First-principles data

Crystal	Symmetry	Case	Functional	Result	lab value
KLi2(OH)3	P21/m, monoclinic	-	r²SCAN+rVV10	density 2.09 g/cm³; energy above competing phases -30 meV/atom; cohesive energy 3.82 eV/atom	-
NaCuH2	I-42d	-	r2SCAN	density 3.47 g/cm³; energy above competing phases 38 meV/atom; cohesive energy 2.54 eV/atom	-
O3-NaScO2	-	-	r2SCAN	density 3.54 g/cm³; energy above competing phases -194 meV/atom	-
BaSiO3	P212121, orthorhombic	-	r2SCAN	density 4.41 g/cm³; energy above competing phases 15 meV/atom; cohesive energy 6.27 eV/atom	density = 4.4 g/cm³ (given as specific gravity)
ScRu3C	Pm-3m, cubic	-	r2SCAN	density 8.96 g/cm³; energy above competing phases -8 meV/atom; cohesive energy 6.41 eV/atom; states at Fermi level 0.46 per eV per atom	-
TlGeBO5	C2/c, monoclinic	-	r2SCAN	density 7.74 g/cm³; cohesive energy 4.98 eV/atom	-
ZrSi3	Cmcm, orthorhombic	nonmagnetic calculation	r2SCAN	density 4.06 g/cm³; cohesive energy 5.23 eV/atom; states at Fermi level 0.26 per eV per atom	-
SrYTe2	R-3m, rhombohedral	-	PBE	density 5.45 g/cm³; energy above competing phases 40 meV/atom; cohesive energy 4.17 eV/atom; states at Fermi level 0.47 per eV per atom	-
Be9Te6Se2Br2	Cmm2	-	r²SCAN+rVV10	density 4.72 g/cm³; energy above competing phases 38 meV/atom; cohesive energy 3.70 eV/atom	-
TlLuS2	R-3m, rhombohedral	-	r²SCAN+rVV10	density 7.49 g/cm³; energy above competing phases -44 meV/atom; cohesive energy 4.96 eV/atom	-
CsAs4O6I	P6/mmm, hexagonal	-	r²SCAN+rVV10	density 4.65 g/cm³; energy above competing phases -40 meV/atom; cohesive energy 4.05 eV/atom	-
CsTaNbSe4	Pmm2	-	r2SCAN	density 6.12 g/cm³; energy above competing phases -2 meV/atom; cohesive energy 4.78 eV/atom; states at Fermi level 0.42 per eV per atom	-
Ni7CuSb2	C2/m, monoclinic	-	r2SCAN	density 9.73 g/cm³; cohesive energy 4.19 eV/atom; states at Fermi level 0.674 per eV per atom	-
ScFeP	Pnma, orthorhombic	-	r2SCAN	density 5.05 g/cm³; energy above competing phases 62 meV/atom; cohesive energy 5.09 eV/atom; states at Fermi level 0.19 per eV per atom	-
BaHgO2	R-3m, rhombohedral	-	r2SCAN	density 6.44 g/cm³; energy above competing phases -171 meV/atom; cohesive energy 3.82 eV/atom	-
CsCl-type SmRh	-	nonmagnetic calculation	PBE	density 9.80 g/cm³; states at Fermi level 0.63 per eV per atom	-
LaPt6B2	R-3m	-	r2SCAN	density 15.59 g/cm³; energy above competing phases 35 meV/atom; cohesive energy 6.31 eV/atom; states at Fermi level 0.36 per eV per atom	-
SrRhGe	Pnma	-	r2SCAN	density 5.89 g/cm³; cohesive energy 4.41 eV/atom; states at Fermi level 0.299 per eV per atom	-
CuZnS2	I-42d, tetragonal	-	r2SCAN	density 4.36 g/cm³; energy above competing phases 66 meV/atom; cohesive energy 3.39 eV/atom; states at Fermi level 0.74 per eV per atom	-
ThGeS	I4/mmm	-	PBE	density 8.28 g/cm³; energy above competing phases -95 meV/atom; cohesive energy 5.77 eV/atom; states at Fermi level 0.26 per eV per atom	ThGeS (tetragonal, P4/nmm): density = 8.32 g/cm³ (powder, directly measured density)
YScGaBr	P3m1, trigonal	-	r2SCAN	density 4.29 g/cm³; energy above competing phases 366 meV/atom; cohesive energy 3.87 eV/atom; states at Fermi level 0.37 per eV per atom	-
La2C2Te	C2/m, monoclinic	-	r2SCAN	density 6.00 g/cm³; energy above competing phases -74 meV/atom; cohesive energy 6.07 eV/atom; states at Fermi level 0.39 per eV per atom	-
ThOsGe2	Immm, orthorhombic	-	r2SCAN	density 11.71 g/cm³; energy above competing phases 14 meV/atom; cohesive energy 6.02 eV/atom; states at Fermi level 0.44 per eV per atom	-
Ni2GaSn2	P-3m1	-	r2SCAN	density 8.41 g/cm³; energy above competing phases 150 meV/atom; cohesive energy 3.84 eV/atom; states at Fermi level 0.53 per eV per atom	-